Computed values

| Crystal | Space group | Method | Remark | Mixing energy relative to BeTe and BeS in the R3̄m structure [meV per atom] |
|---|---|---|---|---|
| Be2TeS | P2/m | LDA | doubtful: it includes the strain energy of another functional's geometry | 34.72 |